First-principles data

* bare a-HfO2 modified by 2:1 Cl-for-O replacement (0.8/nm²), recoil ejection of Cl from the surface, kick along the outward normal to the Cl atom, which has 2 Cl-Hf bonds to the surface and lies 0.44 Å below the highest atom, 1.19 nm² cell at 0 K, one trajectory after a recoil of 7.342 eV: r2SCAN molecular dynamics (remark: the fragment may still share charge with the slab where its flight was stopped; a learned potential made the glass) atomic-sphere magnetic moment of the Cl at t = 8.53 fs 0.00 Bohr magnetons, atomic-sphere magnetic moment of the Cl at t = 17.82 fs 0.00 Bohr magnetons, atomic-sphere magnetic moment of the Cl at t = 26.27 fs 0.00 Bohr magnetons, atomic-sphere magnetic moment of the Cl at t = 37.38 fs 0.00 Bohr magnetons, atomic-sphere magnetic moment of the Cl at t = 49.59 fs 0.00 Bohr magnetons, atomic-sphere magnetic moment of the Cl at t = 62.9 fs 0.00 Bohr magnetons